Calculated properties

At the HISS level, an O-vacancy defect near the HfO2(100) (orthorhombic)/SiO2 (amorphous) interface (5.0 Å into the amorphous SiO2 from interface 1, total charge 0, reaction: Si-Si + a free H atom → Si• + H-Si, or a bridge of H) (remark: one path at one site in one model; an end point may not be fully relaxed; may include a change elsewhere in the stack; more than one step, with one saddle converged; the path dips below its end; not checked against measurements) shows an energy of the transition state relative to the final state of 1.32 eV.

At the HISS level, a Si dangling bond (backed by three Si, a model of the Pb1 centre) near the interface of Si4O5N2 on Si(001) (1.0 Å into the Si from interface 2, total charge 0, reaction: Si-F → bare Si + F in a nearby bond) (remark: one path at one site in one model; the bonds that change differ from those named; may include a change elsewhere in the stack; the end is hardly a minimum; the products have a lower arrangement; not checked against measurements) shows an energy of the transition state relative to the final state of 0.01 eV and a ΔE = E_final − E_initial of 2.61 eV.

At the DFT-r2SCAN level, V_O close to the interface in SiO2/Si(001) model 3 (0.9 Å into the Si from interface 1, total charge 0, reaction: Si-Si + H2O → Si-OH + H-Si) (remark: one path at one site in one model; the bonds that change differ from those named; not checked against measurements) shows an energy of the transition state relative to the final state of 1.46 eV.

According to RPBE//r2SCAN+rVV10, the etch step CF3I(g) → CF3 (on 1 Ga) + I (on 1 Ga), where the CF3 is held only through its F, with no bond from its C to the surface (CF3I breaking its C-I bond) on (10-10) face of GaN with no preadsorbed species (0.99 nm² supercell) (remark: not checked against measurements; a far lower form of the product probably exists) has a backward activation energy Ea,b of -0.11 eV.

According to rev-vdW-DF2//r2SCAN+rVV10, the etch step *TiCl3 + HCl(g) → *TiCl3-Cl + H (on 1 Cl) (HCl splitting its H-Cl bond; once the site has reacted with 3 HCl) on clean anatase TiO2 (001) slab (surface unit cell of 1.28 nm²) (remark: not checked against measurements; a barrierless path may exist; a higher saddle may lie on the way; other bonds change too; the product isn't quite the equation's; the saddle covers only a later part of the step; the saddle covers only part of the step; the surface is metastable, as it has a lower form) has an activation barrier in the reverse direction of 0.32 eV.

According to r2SCAN+rVV10, the reaction O-SiH(NMe2)(OH)* + H2O → O-SiH(OH)2* + HNMe2 (co-reactant's ligand exchange; following O-H* + SiH(NMe2)3 → O-SiH(NMe2)2* + HNMe2 and then O-SiH(NMe2)2* + H2O → O-SiH(NMe2)(OH)* + HNMe2; the grafted Si is bonded to one O of the surface) on α-cristobalite SiO2(101) with a single-silanol density of 4.9 nm⁻² (1.63 nm² surface cell) (remark: this method missed its lab check on barriers; a higher saddle may lie on the way; the by-product is still bonded) has a transition-state energy relative to the adsorbed products of 0.20 eV.

At the RPBE level, a Si dangling bond backed by two Si and one Ge near the interface of the HfO2/SiO2 stack on Si0.75Ge0.25(001) strained to Si (0.4 Å into the Si0.75Ge0.25 from interface 1, the upper (001) face of Si0.75Ge0.25 against SiO2, total charge 0, reaction: Si-H + H2O → Si-OH + H2) (remark: one path at one site in one model; more than one step, with one saddle converged; the products have a lower arrangement; not checked against measurements) shows an energy of the transition state relative to the final state of 1.27 eV.

At the RPBE//r2SCAN+rVV10 level, the etch step *Al + *OH + HCl(g) → *Al-Cl + H2O(g) (HCl turning OH into H2O) on AlN(0001) with OH and H2O coadsorbed on first-layer Al at fractional coverages of 0.75 and 0.25, respectively (1.00 nm² supercell) (remark: not checked against measurements; a higher saddle may lie on the way; other bonds change too; the polar slab has an unscreened field; the saddle covers only a later part of the step; the saddle covers only part of the step; the saddle may be that of another motion; the surface is metastable, as it has a lower form) shows a transition-state energy relative to the adsorbed products of -0.24 eV.

According to r2SCAN+rVV10, the etch step *GaF + HF(g) → *GaF-F + H (on 1 As) (HF splitting its H-F bond; once the site has reacted with 1 HF) on (110) face of GaAs with no preadsorbed species (1.35 nm² supercell) (remark: not checked against measurements; a higher saddle may lie on the way; other bonds change too; the product isn't quite the equation's; the saddle covers only a later part of the step; the saddle covers only part of the step) has a backward activation energy Ea,b of 0.53 eV.

According to HISS, V_N near the SiO2/Al0.25Ga0.75N interface on the polar faces of Al0.25Ga0.75N (5.9 Å into the Al0.25Ga0.75N from interface 2, the N face, (000-1), of Al0.25Ga0.75N against SiO2, total charge +2, reaction: H in the N vacancy → the vacancy + H on a nearby anion) (remark: one path at one site in one model; the products have a lower arrangement; not checked against measurements) has an energy of the transition state relative to the final state of 0.92 eV and a ΔE = E_final − E_initial of 1.74 eV.

At the DFT-HSE06 level, a regular Si-O bond near the interface of amorphous SiO2 on β-Ga2O3(-201) (1.7 Å into the amorphous SiO2 from interface 1, total charge 0, reaction: Si-O + HF → Si-F + H-O) (remark: one path at one site in one model; the bonds that change differ from those named; an end point may not be fully relaxed; the top is that of the reactants' approach, before the bond breaks; not checked against measurements) shows an energy of the transition state relative to the final state of 1.90 eV.

At the rev-vdW-DF2//r2SCAN+rVV10 level, the ligand transfer F* + AlCl(CH3)2 → CH3* + AlFCl(CH3), which hands CH3 to a top In atom (originally bonded to 3 O and 3 F; already with 2 CH3 in place of as many F; already 2.7 Å from its original site) on fluorinated (111)-oriented slab of bixbyite In2O3 with 3.4 × 10¹⁴ fluorine atoms per cm² (surface unit cell of 1.78 nm²) (remark: r2SCAN+rVV10 missed its lab check on barriers; other bonds change too; the barrier may be largely the molecule's release from another site) shows an ETS − E_products(ads) of 1.27 eV.